Calculated properties

Pd$_{4}$TiMg in Cmmm, #65 by DFT-PBEsol -> enthalpy of formation -0.5 eV atom⁻¹
MgPtNiIn in F-43m by PET-OMAD-S (machine-learned potential) -> atomic volume 15 A^3/atom
ScTe in P6$_{3}$/mmc, #194, +1.5% biaxial strain in the (10-10) plane, other dimensions held by HISS -> computed E$_{gap}$ 0.0 eV
C$_{20}$H$_{10}$Cl$_{8}$O$_{4}$ in P$\bar{1}$, #2 by rVV10 -> computed minimum direct band gap 2.118 eV
AlB2-type CrB2 in P6/mmm, +2% biaxial strain in the (0001) plane by DFT-HSE06 -> net magnetization 0.8 μB per atom
Mo2Ag3Co3 in Amm2, +1.5% uniaxial strain along [010] by PET-OMat-S (machine-learned potential) -> atomic volume 15 A^3/atom
S in I4/mmm by optB88-vdW -> average DOS within approximately ±0.2 eV of the Fermi level 0.347 states/eV per atom, average band velocity magnitude at E$_{F}$ 8.330 10⁵ m/s
C$_{6}$Cl$_{4}$F$_{8}$N$_{2}$O$_{6}$ in P$\bar{1}$, #2 by rVV10 -> lowest zone-centre optic mode frequency (negative when imaginary) 24.44 cm^-1
GaCoRuNb in F$\bar{4}$3m, #216, on the lattice of NbRuCoAl by PBEsol+DMFT -> long-time d-shell moment in the paramagnet (maximum over sites) 0.662 μ_B, largest instantaneous d-electron local moment 1.669 μ_B, mass enhancement m*/m 1.908
V$_{3}$Ca$_{4}$O$_{10}$ in I4/mmm, #139 by SevenNet-0 (machine-learned potential) -> c$_{44}$ 58.61 GPa, Hill-averaged Poisson ratio 0.315, aggregate compressional wave velocity V$_{P}$ 7.447 km s⁻¹, transverse sound velocity v$_{t}$ of the polycrystalline aggregate 3.872 km s⁻¹, Debye temperature from elastic constants 565.2 K
α-TeVO4 in P21/c by HSEsol -> computed E$_{gap}$ 2.4 eV
Zn$_{2}$Cd$_{4}$S$_{3}$Te$_{3}$ in Cm, #8, +0.5% biaxial strain in the (001) plane by DFT-HSE06 -> computed minimum direct band gap 1.020 eV, energy relative to the unstrained structure 0.269 meV/atom, average in-plane stress (tensile positive) 0.477 GPa
Fe$_{3}$YBa$_{2}$O$_{8}$ in P4/mmm, #123, -2.25% biaxial strain in the (100) plane, other dimensions held by DFT-r2SCAN -> net magnetization 1.0 μB per atom
Mo$_{2}$CaO$_{4}$ in I4$_{1}$/amd, #141 by SCAN+rVV10 -> computed minimum direct band gap 0.968 eV
Cd$_{2}$HgS$_{2}$Se in R3m, #160 by vdW-DF-cx (remark: doubtful: the gap is so narrow that the bands may be inverted) -> m$_{h}$* (harmonic average over directions) 0.091 mₑ
ZnHg$_{2}$Cd$_{2}$Se$_{5}$ in I$\bar{4}$m2, #119, -2% uniaxial strain along [001] by PET-OMAD-S (machine-learned potential) -> atomic volume 27 A^3/atom